compound  symmetry  case  method  remark  result
ordered SnS₀.₂₅Se₁.₇₅  Pm, #6  -  PBE+D3(BJ)  -  cell length a 8.914 Å; b-axis lattice constant 3.823 Å; unit-cell parameter c 8.926 Å; mass density 5.812 g/cm^3; average nearest-neighbor distance ⟨d_NN⟩ 2.691 Å; ∠(a, c) of the conventional cell 95.58 degrees
MgCdZn₄O₅Cl  P1, #1  near configuration  rVV10  doubtful: it includes the strain energy of another functional's geometry  pair binding energy (negative = bound) 0.544 eV